HSE06 hybrid DFT run on indium replacing silicon at the interface between Ti₅Si₃(0001) and Si(111), 1.95×10¹⁴ cm⁻² (remark: another sort of site lies lower; an idealized interface; the same calculation in r2SCAN failed its lab check) finished: electron Schottky barrier height shift, doped minus undoped = 0.01 eV
HSE06 + spin-orbit coupling run on In₀.₆₈₇₅Al₀.₃₁₂₅As₀.₂₅P₀.₇₅/InP heterostructure, coherently strained to (001)-oriented InP finished: CBM of InP relative to In₀.₆₈₇₅Al₀.₃₁₂₅As₀.₂₅P₀.₇₅ = -0.299 eV, VBM of In₀.₆₈₇₅Al₀.₃₁₂₅As₀.₂₅P₀.₇₅ relative to InP = 0.040 eV, calculated band gap of In₀.₆₈₇₅Al₀.₃₁₂₅As₀.₂₅P₀.₇₅ = 1.644 eV, calculated band gap of InP = 1.384 eV
r2SCAN meta-GGA run on Hf₅Ga₃/Ga₂AsSb (110) Schottky contact finished: interfacial energy = 0.15 J/m2
r2SCAN+rVV10 run on P6/mmm SrAg5(0001) on P3121 GeO2(10-10) finished: closest atomic contact across the interface = 2.30 Å, interface dipole = -2.09 eV
r2SCAN meta-GGA run on Au alloyed with Sr (T = 600 K) finished: free energy change per solute atom on segregation from the bulk to grain boundaries = -0.944 eV, E_seg at the most stable site = -1.184 eV, volume change per solute atom = 14.754 Å³
r2SCAN+rVV10 run on Pt₂Si (101) [I4/mmm] on Ga₂Te₅ (100) [I4/m] finished: closest atomic contact across the interface = 2.53 Å, interface dipole = -0.48 eV
r2SCAN with HSE06 band edges run on Eu on CdSe(0001) (remark: this method failed a lab check: a barrier's change between two contacts on one III–V crystal; this method failed a lab check: a barrier's change between two nitrides or other such compounds on Si or Ge) finished: electron Schottky barrier = -0.47 eV, hole Schottky barrier = 1.88 eV
r2SCAN+rVV10 with HSE06 band edges run on MoS2 on HfSe2 finished: CBM of MoS₂ relative to HfSe₂ = 0.578 eV
r2SCAN+rVV10 run on Pd₂Si (0001) [P6̄2m] on InGaO₃ (0001) [P6₃/mmc] (remark: this method failed a lab check: work of separation) finished: work of separation = 1.68 J/m2
r2SCAN+rVV10 run on SiC₂N₄ (110) [Pn3̄m] on InGaP₂ (112) [P4̄m2] [zincblende (110)] finished: work of separation = 0.03 J/m2, closest atomic contact across the interface = 1.72 Å, interface dipole = -0.09 eV
r2SCAN+rVV10 run on Pnma Ni2Si(100) on F-43m BAs(110) finished: closest atomic contact across the interface = 1.88 Å, interface dipole = -0.54 eV
r2SCAN meta-GGA run on amorphous Hf₀.₅Mg₀.₅O₀.₉₁N₀.₃₉/GaN (remark: a learned potential made the glass) finished: insulator mass density ρ = 6.970 g/cm³, electronic dielectric constant of the gate insulator = 4.348
r2SCAN meta-GGA run on GdB6 on Ge(110) finished: interfacial energy = 1.23 J/m2
r2SCAN+rVV10 run on FeNi (100) [P4/mmm] on Ir₃Ge₇ (110) [Im3̄m] finished: work of separation = 3.14 J/m2, closest atomic contact across the interface = 2.47 Å, contact potential difference Φ(FeNi) − Φ(Ir₃Ge₇) = -0.82 eV
HSE06 + spin-orbit coupling run on InₓGa₁₋ₓP (x = 0.1875)/InₓAl₁₋ₓP (x = 0.25) heterostructure, coherently strained to (001)-oriented Al₀.₆₈₇₅Ga₀.₃₁₂₅P finished: CBM of In₀.₂₅Al₀.₇₅P relative to In₀.₁₈₇₅Ga₀.₈₁₂₅P = -0.439 eV, VBM of In₀.₁₈₇₅Ga₀.₈₁₂₅P relative to In₀.₂₅Al₀.₇₅P = 0.379 eV, calculated band gap of In₀.₁₈₇₅Ga₀.₈₁₂₅P = 2.112 eV, calculated band gap of In₀.₂₅Al₀.₇₅P = 2.051 eV
r2SCAN+rVV10 run on ScPd₃ (111) [Pm3̄m] on SiO₂ (101) [P4₁2₁2] finished: closest atomic contact across the interface = 1.99 Å, interface dipole = -2.58 eV